Calculated properties

compound	space group	theory	remark	formation energy [eV per atom]
sodium bismuth sulfide (NaBiS2)	R3m	r2SCAN	-	-0.84
ZrCu2Sn2	I4/mmm	MACE-MPA-0 (machine-learned potential)	-	-0.06
Pt5Zn	Cmmm	r2SCAN	-	-0.27
CdIn4P4Se	R3m	LDA	doubtful: it includes the strain energy of another functional's geometry	-0.26